Task: estimate the r2SCAN+D3(BJ) result for V_Hg⁰ (next to 1 S and 3 Te) in monoclinic Hg2 S1 Te5 Zn4 (Cm) (36-atom supercell, elemental reference states) (remark: doubtful: it includes the strain energy of another functional's geometry).
Answer: formation energy 1.86 eV